Simulation summary

At the DFT-r2SCAN level, Au1 Pd2 Pt1 (space group R3m, #160) shows a magnitude of the Pd spin magnetic moment with spin-orbit coupling of 0.17 μB, a magnitude of the Pt spin magnetic moment with spin-orbit coupling of 0.18 μB and a net spin magnetic moment including spin–orbit interaction of 0.50 μB per formula unit.
At the DFT-HSE06 level, Co1 I1 Te2 (space group C2/m, #12) shows a calculated bandgap of 0.0 eV.